DFT-PBEsol gives the (001) surface of LiAlO2 in P41212 (4.7 Å film) an ionization potential of 6.1 eV. DFT-PBEsol gives a sheet of BiSbSeS2 an ionization potential of 6.0 eV. DFT (LDA) predicts that a sheet of HfSe2 in P6_3/mmc (N = 3 layers) has an ionization potential of 6.1 eV. In the lab, In2O3 (Ia-3) shows an ionisation energy of 8.15 eV. DFT-r2SCAN gives the (0001) surface of corundum-type In2O3 in R-3c (7.3 Å film) an ionization potential of 6.7 eV. DFT-PBE gives K2S3(100) in Cmc2_1 (film thickness 3.7 Å) an ionization potential of 4.8 eV. DFT-PBE predicts that a neutral vacant Te site (Va_Te) in a sheet of Bi2Se2Te (calculated in a cell of 35 atoms) has an ionization potential of 5.1 eV. DFT-PBEsol predicts that ordered Cd0.5Hg0.5Te(11-20) in P3m1 (film thickness 6.9 Å) has an ionization potential of 5.3 eV. DFT-r2SCAN gives CdBiS2Br(100) in C2/m (film thickness 6.6 Å) an ionization potential of 5.2 eV.